Computed values

We ran DFT (r2SCAN) on H4FeO2Cl2 [C2/m] (+3% uniaxial strain along [001]) (remark: doubtful: the cells may be in different spin or electronic states, so their differences needn't come from the stated change) and found that its elastic strain energy is -8.212 meV per atom and its applied uniaxial stress (σ > 0 for tension) is 0.372 GPa.